crystal & system & functional & remark & O 1s core-level binding energy shift relative to the O average in the defect-free film [eV] \\
\hline
amorphous-phase InGaZnO4 & O atom (neighbours Zn at 2.00 Å (which has 4 O), In at 2.10 Å (5 O), Ga at 2.16 Å (5 O), In at 2.19 Å (5 O); 2.13 Å from the defect) at an O vacancy holding one H (charge +1; as H on metal; the missing O was bonded to 1 In, 2 Ga and 1 Zn; nearest metals Ga at 1.8 Å, Zn at 2.1 Å, In at 2.3 Å, Ga at 2.3 Å and Ga at 3.4 Å) & LAK ΔSCF on r2SCAN geometries & not checked against measurements; a learned potential made the glass; without the cell's charged background, about 0.2 eV higher per unit of positive charge & 0.53 \\